According to DFT-r2SCAN, Rb2Ca2AsSb (P4mm) has a ⟨ε<sub>∞</sub>⟩ of 5.337 and an isotropically averaged refractive index n(λ → ∞) of 2.310. According to HSE03+SOC, rhombohedral bismuth sodium titanate (NaBiTi<sub>2</sub>O<sub>6</sub>) (No. 146) (using the NaBiHf<sub>2</sub>O<sub>6</sub> cell parameters) (remark: doubtful; without LO-TO splitting) has a highest optical phonon frequency at Γ of 812 cm-1. According to AM05, tetragonal BaRu<sub>2</sub>P<sub>2</sub> (No. 139) (remark: doubtful: it includes the strain energy of another functional's geometry) has an E<sub>f</sub> of -1.0 eV per atom. According to DFT-PBEsol, tetragonal K<sub>2</sub>CdGeTe<sub>4</sub> (No. 82) (remark: doubtful) has a ⟨ε<sub>∞</sub>⟩ of 7.149 and an isotropically averaged refractive index n(λ → ∞) of 2.674.